Simulation summary

We ran r2SCAN on YPtAl (space group Pnma, #62) and found that its formation energy is -1.25 eV per atom.

When Ca₃YPd₄ (space group Pm, #6) is calculated with r2SCAN, the formation energy is -0.75 eV per atom.

We ran PBE0 on LiBeBO3 (space group P-1) and found that its formation energy is -2.61 eV per atom.

When spinel CdIn₂O₄ (space group Fd3̄m, #227) is calculated with r2SCAN, the formation energy is -1.70 eV per atom.

When Ga2GeS (space group I-42d) is calculated with HSE06, the formation energy is -0.36 eV per atom.

When InSbO₄ (space group P2₁/c, #14) is calculated with r2SCAN, the formation energy is -1.72 eV per atom.

When Mn₃Co₂₀B₆ (space group Fm3̄m, #225) is calculated with r2SCAN, the formation energy is -0.13 eV per atom.

When VW₂B₄ (space group Immm, #71) is calculated with r2SCAN, the formation energy is -0.53 eV per atom.

We ran r²SCAN+rVV10 on ScInSe₃ (space group Cmc2₁, #36) and found that its formation energy is -1.26 eV per atom.

We ran r2SCAN on Sc6Fe2Tl (space group Immm) and found that its formation energy is -0.14 eV per atom.

When Rb₂SnO₂ (space group P2₁2₁2₁, #19) is calculated with HSEsol, the formation energy is -1.40 eV per atom.

We ran PBEsol on Nd₃MnBi₅ (space group P6₃/mcm, #193) and found that its formation energy is -0.56 eV per atom.

When chalcopyrite CuAlTe₂ is calculated with r²SCAN+rVV10, the formation energy is -0.40 eV per atom.

When SrMg₂O₃ (space group Cmc2₁, #36) is calculated with HSE06, the formation energy is -2.68 eV per atom.

When V₂SiC (space group P6₃/mmc, #194) is calculated with r2SCAN, the formation energy is -0.59 eV per atom.

When rhombohedral CuScO₂ is calculated with PBEsol, the formation energy is -2.41 eV per atom.

We ran r²SCAN+rVV10 on double perovskite Ba₂MgWO₆ (space group Fm3̄m, #225) and found that its formation energy is -3.08 eV per atom.

When Ni7Ge4 (space group Imm2) is calculated with r2SCAN, the formation energy is -0.24 eV per atom.

We ran r2SCAN on MgTi₃N₄ (space group Cmmm, #65) and found that its formation energy is -1.75 eV per atom.

We ran r²SCAN+rVV10 on Rb3CuTe2 (space group R-3c) and found that its formation energy is -0.90 eV per atom.

When YV₃O₉ (space group P2₁/m, #11) is calculated with HSE06, the formation energy is -2.66 eV per atom.

When Mg3As2 (phase not stated) is measured, the formation enthalpy is -440 kJ/mol (298 K, Knudsen effusion mass spectrometry). We ran HSE06 on β-Mg3As2 (space group P-3m1) and found that its formation energy is -0.72 eV per atom.

When Y4In3 (space group R-3) is calculated with r2SCAN, the formation energy is -0.55 eV per atom.

As measured, HgS (F-43m) has a formation enthalpy of -54 kJ/mol, or -0.28 eV/atom (β, cubic). We ran HSE06 on zinc-blende HgS and found that its formation energy is -0.25 eV per atom.